anatase TiO₂, Fe_Ti center, spin-3/2 center with net charge +1 and nearly D2d geometry; r²SCAN on HSE06 geometries (remark: a lower, rearranged state exists); net spin on all the Fe atoms: 2.54 electrons; net spin on all the O atoms: 0.42 electrons; net spin on all the Ti atoms: 0.04 electrons